We ran rev-vdW-DF2 on Cl loss from SiCl2* to give SiCl* and Cl* on the Si-terminated (111) facet of CoSi2 already carrying 16.1 Si adatoms per nm² (A = 1.12 nm²) and found that its TS Cl···Si distance (bond cleavage) is 2.58 Å, its ν_imag of the transition state (magnitude, slab frozen) is 122 cm⁻¹, its Bader charge on the adsorbate in the transition state (net) is -0.46 e and its ΔZPE‡ (forward) is -0.02 eV.

When the reaction cyclo[CH(SiCl)CHCHCHCH]* → cyclo[CH(Si)CHCHCHCH]* + Cl* on Si-terminated C49-TiSi2(021) (axes a < c < b) is calculated with rev-vdW-DF2, the TS Cl···Si distance (bond cleavage) is 2.57 Å, the ν_imag of the transition state (magnitude, slab frozen) is 36 cm⁻¹, the Bader charge on the adsorbate in the transition state (net) is -1.66 e and the ΔZPE‡ (forward) is -0.02 eV.

When the reaction SiBrCl2* → SiBrCl* + Cl* on Si-terminated tetragonal WSi2(112) is calculated with rev-vdW-DF2, the TS Cl···Si distance (bond cleavage) is 2.58 Å, the ν_imag of the transition state (magnitude, slab frozen) is 20 cm⁻¹, the Bader charge on the adsorbate in the transition state (net) is -0.66 e and the ΔZPE‡ (forward) is -0.02 eV.

When the decomposition of chemisorbed or physisorbed SiClI2 to surface-bound SiI2 and Cl on Ni/Si-terminated NiSi(111) is calculated with rev-vdW-DF2, the TS Cl···Si distance (bond cleavage) is 2.77 Å, the ν_imag of the transition state (magnitude, slab frozen) is 30 cm⁻¹, the Bader charge on the adsorbate in the transition state (net) is -0.43 e and the ΔZPE‡ (forward) is -0.01 eV.